Computed values

At the r2SCAN+rVV10 on rev-vdW-DF2 geometries level, an ordered monolayer of the amine C18H39N (R-NH2 → RNH2*, R = octadecyl) on adsorbate-free MgO(100) (2-molecule cell, 4.55 molecules/nm²) (remark: this kind of calculation missed its lab check; such changes were mostly too negative) shows a WF shift vs. uncoated substrate (flat-band vacuum-level step) of -1.52 eV.
According to r2SCAN+rVV10 on rev-vdW-DF2 geometries, an ordered monolayer of the phosphonic acid C7H9O3P (R-PO(OH)2 → RPO3H* + ½ H2, R = benzyl) on adsorbate-free RuAl(110) (2-molecule cell, 3.99 molecules/nm²) (remark: this kind of calculation missed its lab check; r2SCAN+rVV10's magnetism here may be an artefact; such changes were mostly too negative) has an overlayer-induced change in work function ΔW of -1.41 eV.
According to r2SCAN+rVV10 on rev-vdW-DF2 geometries, an ordered monolayer of C6H6O (R-OH → RO* + H*, R = phenyl, H* on a surface anion) on bare rutile GeO2(110) (2.8 molecules per nm², 1 per cell) (remark: this kind of calculation missed its lab check; sensitive to the slab's thickness; such changes were mostly too negative) has a WF shift vs. uncoated substrate (flat-band vacuum-level step) of -1.16 eV.
At the r2SCAN+rVV10 on rev-vdW-DF2 geometries level, an ordered monolayer of the carboxylic acid C12H24O3 (R-COOH → RCOO* + ½ H2, R = 11-hydroxyundecyl) on pristine Rh(111) (1-molecule cell, 5.36 molecules/nm²) (remark: this kind of calculation missed its lab check; such changes were mostly too negative) shows an overlayer-induced change in work function ΔW of -2.05 eV.
At the optB88-vdW on rev-vdW-DF2 geometries level, an ordered monolayer of the phosphonic acid C11H25O3P (R-PO(OH)2 → RPO3H* + ½ H2, R = undecyl) on pristine Pt(111) (1-molecule cell, 3.75 molecules/nm²) (remark: this kind of calculation missed its lab check; such changes were mostly too negative; noisy by about 0.05 eV) shows an overlayer-induced change in work function ΔW of -1.68 eV.
At the optB88-vdW on rev-vdW-DF2 geometries level, an ordered monolayer of the phosphonic acid C2H7O3P (R-PO(OH)2 → RPO3H* + ½ H2, R = ethyl) on pristine Ni(111) (1-molecule cell, 4.81 molecules/nm²) (remark: this kind of calculation missed its lab check; such changes were mostly too negative; noisy by about 0.05 eV) shows an overlayer-induced change in work function ΔW of -1.24 eV.
According to optB88-vdW on rev-vdW-DF2 geometries, an ordered monolayer of the phosphonic acid C6H7O3P (R-PO(OH)2 → RPO3* + H2, R = phenyl) on pristine Ta(110) (2-molecule cell, 3.72 molecules/nm²) (remark: this kind of calculation missed its lab check; such changes were mostly too negative; noisy by about 0.05 eV) has an overlayer-induced change in work function ΔW of -2.70 eV.
According to optB88-vdW on rev-vdW-DF2 geometries, an ordered monolayer of the silanetriol C8H20O3Si (O-H* + R-Si(OH)3 → O-Si(OH)2R* + H2O, R = octyl) on Si(111), with one OH on each top Si atom (3.13 molecules per nm², 2 per cell) (remark: this kind of calculation missed its lab check; such changes were mostly too negative; the silanes aren't cross-linked) has a WF shift vs. uncoated substrate (flat-band vacuum-level step) of 0.28 eV.